First-principles data

## a-In-Sn-Zn-O (In:Sn:Zn = 4:1:1) containing an H_i defect
DD-PBE0 + transition-state theory with r²SCAN prefactors results
remark: a learned potential made the glass; the activation energy is too high, to judge by measurements on In-Ga-Zn oxides
standard deviation over samples of the activation energy of the defect's diffusivity at charge +1, 100 to 400 °C: 0.10 eV

## interstitial hydrogen in amorphous indium germanium oxide (In:Ge = 5:1)
HSE06 + transition-state theory with r²SCAN prefactors results
remark: a learned potential made the glass; the activation energy is too high, to judge by measurements on In-Ga-Zn oxides
standard deviation over samples of the activation energy of the defect's diffusivity at charge +1, 100 to 400 °C: 0.19 eV